Computed values

1. MgRuIrSn (F-43m), (110) surface, 6.7 Å film: r2SCAN average DOS within approximately ±0.2 eV of the Fermi level 0.635 states/eV per atom
2. tetragonal Pt₄AuCu intermetallic (P4/mmm): EAM (force field) atomic volume 14.7 A^3/atom